Calculated properties

1. gas-phase dissociative ionization e⁻ + AcOEt → OEt⁺ (rearranged) + CH3CO + 2 e⁻, parent molecule: ethyl acetate: r2SCAN-D4//ωB97X-D3(BJ) thermochemical reaction threshold ΔE(0 K) 10.42 eV
2. Pb2ZrTiO6 (R3m), Cr on Zr's site: DD-RSH-CAM nearest-neighbour Cr–O distance, charge state +2 1.60 Å, magnitude of the Cr displacement from its lattice site for defect charge +2 0.44 Å, nearest-neighbour Cr–O distance, charge state +1 1.58 Å, magnitude of the Cr displacement from its lattice site for defect charge +1 0.28 Å, nearest-neighbour Cr–O distance, charge state 0 1.74 Å, magnitude of the Cr displacement from its lattice site for defect charge 0 0.13 Å
3. the reaction Al(CH3CH(CH3)O)I* → Al(CH3CH(CH3)O)* + I* on Al-terminated γ-TiAl(110): rev-vdW-DF2 (remark: this method puts whole depositions too far uphill) surface reaction energy ΔE, each adsorbate in its own cell 0.71 eV
4. amorphous Al₂O₃ film surface with an areal OH density of 7.2/nm², Mo(CO)6 adsorbed on a full inhibitor layer of methanethiol (bound by MeSH + OH* → CH3S* + H2O; 4.5 per nm²), less one molecule per cell,, 1.11 nm² supercell: r2SCAN+rVV10 (remark: one patch of a glass that a learned potential made; the slab has a lower form) nearest-neighbour distance from the molecule's O to surface H 2.09 Å, z(Mo, precursor) − z(top heavy atom, undisturbed layer) 0.6 Å, net Bader charge on the adsorbed molecule -0.07 e